Calculated properties

1. Ga6P5Sb (space group Cm), neutral Ga-on-P antisite (site 3 of 3), 36-atom cell, from the pure elements: LDA (remark: doubtful: it includes the strain energy of another functional's geometry) defect formation energy 1.46 eV
2. HfAgZn$_{14}$ (space group Amm2, No. 38), neutral zinc vacancy defect ($\mathrm{Vac_{Zn}}$) (next to 1 Ag, 1 Hf and 12 Zn), 32-atom simulation cell, with respect to the elemental phases: OFR2 (remark: doubtful: it includes the strain energy of another functional's geometry) defect formation energy 0.67 eV
3. SrInGeH (space group P3m1), neutral Sr vacancy, 36-atom cell, from the pure elements: SevenNet-l3i5 (machine-learned potential) defect formation energy 2.54 eV
4. InAl$_5$N$_5$As (space group P3m1, No. 156), neutral nitrogen vacancy defect ($\mathrm{Vac_{N}}$) (site 2 of 5), 36-atom simulation cell, with respect to the elemental phases: PBEsol defect formation energy 5.58 eV
5. Pt$_2$CuGa$_3$ (space group R$\bar{3}$c, No. 167), neutral copper-on-gallium antisite ($\mathrm{Cu_{Ga}}$), 24-atom simulation cell, with respect to the elemental phases: r²SCAN defect formation energy 1.22 eV
6. WSiC$_2$ (space group R3m, No. 160), neutral carbon vacancy defect ($\mathrm{Vac_{C}}$) (4-fold site), 28-atom simulation cell, with respect to the elemental phases: LAK (remark: doubtful: it includes the strain energy of another functional's geometry) defect formation energy -0.13 eV
7. Hf$_5$Pt$_3$ (space group P6$_3$/mcm, No. 193), neutral hafnium vacancy defect ($\mathrm{Vac_{Hf}}$) (8-fold site), 32-atom supercell, Pt-rich conditions: r²SCAN defect formation energy -0.56 eV
8. Hg2Zn2OF6 (space group Fd-3m), neutral F vacancy, 44-atom cell, from the pure elements: r²SCAN+D4 defect formation energy 3.70 eV
9. MgCdSSe (space group P3m1, No. 156), neutral cadmium vacancy defect ($\mathrm{Vac_{Cd}}$) (site 1 of 3), 48-atom simulation cell, with respect to the elemental phases: AM05 (remark: doubtful: it includes the strain energy of another functional's geometry) defect formation energy 3.34 eV
10. BeGePAs (space group Cc), neutral Ge-on-As antisite, 40-atom cell, from the pure elements: HSE06 (remark: doubtful: it includes the strain energy of another functional's geometry) defect formation energy 1.74 eV
11. ScMnFe4 (space group F-43m), neutral Fe-on-Mn antisite, 24-atom cell, from the pure elements: r²SCAN+rVV10 defect formation energy -0.04 eV
12. Sb2SSeTe, neutral V_S defect (site 1 of 2) in a sheet, 20-atom host supercell, chemical potentials taken from the elemental phases: LDA (remark: doubtful: it includes the strain energy of another functional's geometry) defect formation energy 1.84 eV
13. TiPt$_3$SSe$_7$ (space group Cm, No. 8), neutral platinum vacancy defect ($\mathrm{Vac_{Pt}}$) (site 1 of 3), 24-atom simulation cell, with respect to the elemental phases: HSE06+D3(BJ) (remark: doubtful: it includes the strain energy of another functional's geometry) defect formation energy 3.81 eV
14. In$_6$P$_5$As (space group C2, No. 5), neutral indium vacancy defect ($\mathrm{Vac_{In}}$) (site 1 of 3), 36-atom simulation cell, with respect to the elemental phases: r²SCAN (remark: doubtful) defect formation energy 4.79 eV
15. LiIr2AgO6 (space group R3), neutral Ag-on-Li antisite, 40-atom cell, from the pure elements: PBEsol defect formation energy 3.94 eV
16. K$_2$NaBi (space group P6$_3$/mmc, No. 194), neutral potassium vacancy defect ($\mathrm{Vac_{K}}$), 32-atom simulation cell, with respect to the elemental phases: mBEEF (remark: doubtful: it includes the strain energy of another functional's geometry) defect formation energy 1.18 eV